DFT results

## alpha-Al2O3 (R-3c), As on O's site, charge +5, As relaxed off the site, like an interstitial beside a vacancy
DFT-r2SCAN results
distance r(As–O) to the 2 nearest O atoms adjacent to As or to its site before relaxation: 1.71 Å
longitudinal force constant between As and each of the 2 nearest O atoms neighboring it or its starting site: 27.3 eV/Å²
distance r(As–Al) to the 2 nearest Al atoms adjacent to As or to its site before relaxation: 2.85 Å
longitudinal force constant between As and each of the 2 nearest Al atoms neighboring it or its starting site: 2.8 eV/Å²
As···Al contact distance for the 3rd to 4th closest of the Al atoms adjacent to As or to its site before relaxation: 2.91 Å
As–Al bond-stretching force constant (3rd to 4th closest Al atoms among the neighbours of As and of its original site): 4.3 eV/Å²

## wurtzite ZnO (P63mc), As on Zn's site, charge +3
DFT-r2SCAN results
As–O distance to the 4 nearest O neighbors: 1.72 Å
force constant k of the As–O stretch (4 nearest O atoms): 22.9 eV/Å²

## rutile germania (P4₂/mnm), arsenic-on-germanium substitution (AsGe), in the q = +1 charge state
DFT-HSE06 results
As–O distance to the 4 nearest O neighbors: 1.83 Å
force constant k of the As–O stretch (4 nearest O atoms): 9.1 eV/Å²
interatomic distance r between As and its 5th–6th closest O atoms: 1.86 Å
As–O stretching force constant for the 5th to 6th nearest O atoms: 5.3 eV/Å²

## alpha-gallium(III) oxide (R-3c), arsenic-on-gallium substitution (AsGa), neutral charge state
DFT-HSE06 results
As–O distance (4th nearest O atom): 2.18 Å
bond-stretching force constant k between As and its 4th closest O atom: 0.0 eV/Å²
As–O distance (5th nearest O atom): 2.20 Å
bond-stretching force constant k between As and its 5th closest O atom: -0.2 eV/Å²
As–O distance (6th nearest O atom): 2.22 Å
bond-stretching force constant k between As and its 6th closest O atom: -0.1 eV/Å²

## monoclinic HfO2 (P21/c), As on Hf's site, charge -1
DFT-PBEsol results
As–O distance (7th nearest O atom): 2.61 Å
bond-stretching force constant k between As and its 7th closest O atom: -0.9 eV/Å²

## MgO (Fm-3m), As on Mg's site, charge +3
DFT-r2SCAN results
As–O distance to the 6 nearest O neighbors: 1.86 Å
force constant k of the As–O stretch (6 nearest O atoms): 7.0 eV/Å²